Computed values

hydroxylated monoclinic HfO₂(-111) surface (2.3 terminal OH/nm², 2.3 bridging OH/nm²), O atom (bonded to C, and to Hf of the surface) of intact adsorbed COS, coverage 0.76 per nm² by PBEsol ΔSCF on r2SCAN+rVV10 geometries (remark: not checked against measurements; at best metastable, as a reacted form is lower) -> ΔBE(O 1s) vs. O bonded to C in COS(g) -3.40 eV
bixbyite In2O3 (Ia-3), C on O's site next to W on In's site, charge +1, on the In site with 6 O at 2.13 to 2.23 Å, atom: O with 1 W at 1.94 Å and 3 In at 2.26 to 2.39 Å, 1.9 Å from the defect by HSE06 ΔSCF on r2SCAN geometries (remark: such values missed their lab check) -> O 1s core-level shift relative to the perfect crystal 0.95 eV
HfO2/SiO2 on Si(110), O atom (bonded to 4 Hf at 2.11 to 2.35 Å; 2.1 Å from the defect's centre; 1.6 Å into the amorphous HfO2 from the SiO2/HfO2 interface nearest the channel's upper face) at an O vacancy (charge 0; 3.5 Å into the amorphous HfO2 from the SiO2/HfO2 interface nearest the channel's upper face) in a stack by HSE06 ΔSCF (remark: atoms' shifts narrowly missed their lab check; one small model of the interface; includes this model's interface dipole) -> O 1s XPS chemical shift from the mean line inside the amorphous SiO₂ on the top face of the channel in the defect-free stack -1.09 eV
a-InZnO (In:Zn = 1:1), O atom (neighbours Zn at 1.99 Å (which has 4 O), Zn at 2.05 Å (4 O), Zn at 2.06 Å (4 O), In at 2.26 Å (5 O)), defect-free, quenched sample 6 by r2SCAN ΔSCF (remark: not checked against measurements; a learned potential made the glass) -> O 1s core-level binding energy shift relative to the O average in the defect-free film -0.01 eV